Compound  Space group  Theory  Remark  Average altermagnetic spin splitting (HSE06) [eV]
triclinic lithium vanadium oxide (Li₂V₃O₅)  P1̄  a test of r2SCAN+U's magnetic order (no splitting calculated)  -  0.000
monoclinic MoMnKO₄F  C2/c  HSE06  -  0.068
TiRuO4  I41md  HSE06  -  0.190
CoAs2O4  P42/mbc  HSE06  -  0.025
orthorhombic RuCa₂SbO₇  Imma  HSE06  -  0.055
hexagonal sodium chromium telluride (NaCrTe₂)  P6₃mc  a test of r2SCAN's magnetic order (no splitting calculated)  -  0.000
tetragonal nickel palladium fluoride (NiPd₂F₆)  P4₂/mnm  HSE06  -  0.044
tetragonal iron vanadium oxide (FeVO₄)  I4₁md  HSE06  -  0.120
orthorhombic CuGeO₃  Pnma  HSE06  -  0.019
orthorhombic NiLi₂GeO₄  Imma  HSE06  -  0.059
Ba4Mn2Ti2O11  P42/mmc  HSE06  -  0.329
tetragonal MoSbO₄  P4̄2₁m  a test of r2SCAN+U's magnetic order (no splitting calculated)  not an altermagnet  0.000
monoclinic cobalt oxide (CoO)  C2/m  a test of r2SCAN+U's magnetic order (no splitting calculated)  not an altermagnet  0.000
Mn2RhO6  P42/mnm  HSE06  -  0.047
monoclinic copper molybdenum oxide (CuMoO₄)  C2/c  HSE06  -  0.043
rhombohedral BiFeO3  R3c  HSE06  -  0.058